{"compound": "trigonal selenium", "system": "pressurized to 2 GPa", "method": "rev-vdW-DF2", "remark": "without LO-TO splitting", "highest zone-center phonon [cm-1]": 195, "lab value": "Se (trigonal, P3121) at ambient pressure: highest zone-centre phonon 237 cm⁻¹ (A1 mode, Raman scattering)"}
{"compound": "CdSnBr6", "space_group": "R-3", "method": "SevenNet-l3i5 (machine-learned potential)", "remark": "without LO-TO splitting", "highest zone-center phonon [cm-1]": 176}
{"compound": "tetragonal ordered CdS0.2Se0.8", "space_group": "I-4m2, No. 119", "method": "PET-MAD-S 1.6 (machine-learned potential)", "remark": "without LO-TO splitting", "highest zone-center phonon [cm-1]": 258}
{"compound": "orthorhombic Ba2AuO3", "space_group": "Immm, No. 71", "method": "MACE-MPA-0 (machine-learned potential)", "remark": "without LO-TO splitting", "highest zone-center phonon [cm-1]": 391}